Calculated properties

We ran PET-OMat-S (machine-learned potential) on the (10-11) surface of Sn4P3 (R-3m) (10.4 Å film) and found that its surface formation energy is 0.5 J/m².
In the lab, Al2O3 (phase not stated) shows a mean surface energy of 0.905 J/m² (face). When Al2O3 (11-20) (#148) (9.6 Å thick film) is calculated with r²SCAN, the surface formation energy is 2.0 J/m².
We ran GGA-PBEsol on ordered In0.5Ga0.5Sb (010) (#8) (8.6 Å thick film) and found that its surface formation energy is 0.5 J/m².
We ran GGA-PBE on Ta2MoCo (110) (#225) (4.5 Å thick film) and found that its surface formation energy is 2.4 J/m².
When ordered W0.5Mo0.5 (100) (#65) (9.4 Å thick film) is calculated with GGA-PBEsol, the surface formation energy is 3.9 J/m².
We ran PET-OMat-S (machine-learned potential) on FeCoNi (010) (#44) (5.3 Å thick film) and found that its surface formation energy is 2.5 J/m².
Experiment gives Al (fcc, Fm-3m) a mean surface energy of 1.169 J/m² (polycrystal, ultrasonic measurement). We ran EAM (force field) on hcp Al (11-20) (#194) (10.0 Å thick film) and found that its surface formation energy is 1.0 J/m².
We ran GGA-PBE on BiSi2NbO8 (100) (#119) (3.4 Å thick film) and found that its surface formation energy is 0.6 J/m².
We ran GGA-PBE on ordered Li2S0.5Se0.5 (11-20) (#166) (4.2 Å thick film) and found that its surface formation energy is 0.4 J/m².
When delafossite AuAlO2 (11-20) (#166) (4.3 Å thick film) is calculated with GGA-PBEsol, the surface formation energy is 1.5 J/m².
We ran MACE-MPA-0 (machine-learned potential) on orthorhombic perovskite SrZrO3 (001) (#62) (8.7 Å thick film) and found that its surface formation energy is 1.1 J/m².
We ran GGA-PBE on NaYF4 (11-20) (#166) (7.7 Å thick film) (remark: doubtful: it includes the strain energy of another functional's geometry) and found that its surface formation energy is 0.4 J/m².
When BaPtSi3 (100) (#107) (8.8 Å thick film) is calculated with DFT-LDA (remark: doubtful: it includes the strain energy of another functional's geometry), the surface formation energy is 1.2 J/m².
We ran GGA-PBEsol on the (010) surface of CdSbS2Br (C2/m) (3.9 Å film) and found that its surface formation energy is 0.2 J/m².
As measured, NbC (Fm-3m) has a mean surface energy of 2.35 J/m². When B1 NbC (001) (11.2 Å thick film) is calculated with MACE-MPA-0 (machine-learned potential), the surface formation energy is 1.6 J/m².
We ran DFT-LDA on TaNb2CN2 (010) (#44) (8.8 Å thick film) (remark: doubtful: it includes the strain energy of another functional's geometry) and found that its surface formation energy is 1.8 J/m².
We ran revTPSS on ordered AlP0.5As0.5 (11-20) (#160) (9.9 Å thick film) (remark: doubtful: it includes the strain energy of another functional's geometry) and found that its surface formation energy is 0.8 J/m².
We ran PET-OMat-S (machine-learned potential) on MoAl5 (10-10) (#182) (8.5 Å thick film) and found that its surface formation energy is 1.9 J/m².
We ran GGA-PBE on CoNiSi4 (100) (#129) (5.6 Å thick film) (remark: doubtful: it includes the strain energy of another functional's geometry) and found that its surface formation energy is 1.5 J/m².
We ran PBEsol+U on Cu2SnS3 (010) (#9) (17.1 Å thick film) (remark: doubtful: it includes the strain energy of another functional's geometry) and found that its surface formation energy is 0.5 J/m².
We ran GGA-PBEsol on CsCd4As3 (11-20) (#166) (4.5 Å thick film) and found that its surface formation energy is 0.4 J/m².
We ran GGA-PBE on ScInGa2O6 (10-10) (#164) (5.7 Å thick film) (remark: doubtful: it includes the strain energy of another functional's geometry) and found that its surface formation energy is 0.7 J/m².
When NiPdSi (110) (#216) (7.8 Å thick film) is calculated with GGA-PBE, the surface formation energy is 1.3 J/m².
When the (110) surface of MnRhP4 (P2/m) (4.8 Å film) is calculated with PBE+rVV10L (remark: doubtful: it includes the strain energy of another functional's geometry), the surface formation energy is 1.0 J/m².